Simulation summary

Within RPBE on r2SCAN geometries, interstitial Na in Ti$_2$AlN [P6$_3$/mmc] (remark: not checked against measurements) is found to have an E$_{sol}$(Na) vs. bulk Na of 4.83 eV.
Within DFT (r2SCAN), He trapped at a vacancy of N in MoN [Pnma] (He next to 4 Mo and 3 N, including the vacancy's formation, He taken from He gas, removed N referred to the pure element) (remark: not checked against measurements; the defect's cell may have distorted, which slightly raises its energy) is found to have a solution energy without ZPE correction of 5.63 eV and a solution energy E$_{sol}$ including zero-point energy of 5.74 eV.
A Bi atom occupying a Ti lattice site in TiSi$_2$ [Fddd] was studied in DFT (r2SCAN) (remark: not checked against measurements), where its defect formation energy of dissolved Bi, chemical potentials fixed by bulk Bi and bulk Ti equals 6.34 eV.
Within PBEsol on r2SCAN geometries, a vanadium atom occupying a W lattice site in W$_2$C [P$\bar{3}$1m] (Δμ$_i$ ≤ 0 and vacancy E$_f$ ≥ 0 as the only bounds on the rich limits, no limits from other compounds) (remark: not checked against measurements) is found to have a dissolution energy of V from bulk V (W-rich) of -1.02 eV and a dissolution energy of V from bulk V (C-rich) of -1.12 eV.
Within PBEsol on r2SCAN geometries, interstitial Ge in Mo$_2$N [I4$_1$/amd] (remark: not checked against measurements; the host's order may not be its lowest; the perfect host can distort, which makes this less sure; a lower, disordered structure isn't counted) is found to have an E$_{sol}$(Ge) vs. bulk Ge of 3.87 eV.
Within HSE06 on r2SCAN geometries, manganese interstitial in amorphous Al$_2$O$_3$ (q = 0, average of the lowest-energy sites of the cells) (remark: not checked against measurements; a learned potential made the glass; an electronic state is unsure) is found to have a solution energy relative to an isolated Mn atom of -0.14 eV.
Within r2SCAN+rVV10 on r2SCAN geometries, ruthenium interstitial in amorphous As$_2$Se$_3$ (charge state +3, E$_F$ at midgap, averaged over the lowest-energy site of each cell) (remark: not checked against measurements; a learned potential made the glass; charge or spin leaves the guest in some cells; the guest binds to a flaw of the glass in some cells) is found to have a solution energy with bulk ruthenium as the reference state of 1.81 eV and a solution energy relative to an isolated Ru atom of -4.86 eV.
A Sn atom occupying a Ta lattice site in Ta$_4$N$_5$ [I4/m] (Δμ$_i$ ≤ 0 and vacancy E$_f$ ≥ 0 as the only bounds on the rich limits, no limits from other compounds) was studied in PBEsol on r2SCAN geometries (remark: not checked against measurements), where its dissolution energy of Sn from bulk Sn (Ta-rich) equals 5.43 eV and its dissolution energy of Sn from bulk Sn (N-rich) equals 2.60 eV.
The V_Si–I complex in RuSi [Pm$\bar{3}$m] (8 Ru and 6 Si around I, counting Si vacancy formation relative to pure Si, I supplied by HI with loss of H$_2$) was studied in PBEsol on rescaled r2SCAN geometries (remark: not checked against measurements), where its solution energy without ZPE correction equals 5.74 eV and its solution energy including r2SCAN zero-point energy equals 5.76 eV.
Within DFT (r2SCAN), a Ni atom occupying an Au lattice site in AuAl$_2$ [Fm$\bar{3}$m] (remark: not checked against measurements) is found to have a defect formation energy of dissolved Ni, chemical potentials fixed by bulk Ni and bulk Au of 0.04 eV.
titanium interstitial in amorphous Ni$_{55}$W$_{45}$ (starting positions at the largest voids, after relaxation, mean over sites) was studied in PBEsol on r2SCAN geometries (remark: not checked against measurements; a learned potential made the glass), where its solution energy with bulk titanium as the reference state equals -0.60 eV and its saddle-point energy of the lowest-barrier hop relative to bulk Ti equals 2.04 eV.
molybdenum interstitial in amorphous As$_2$Se$_3$ (charge state +4, E$_F$ at midgap, averaged over the lowest-energy site of each cell) was studied in DD-PBE0 on r2SCAN geometries (remark: not checked against measurements; a learned potential made the glass; the guest binds to a flaw of the glass in some cells), where its solution energy relative to an isolated Mo atom equals -3.28 eV.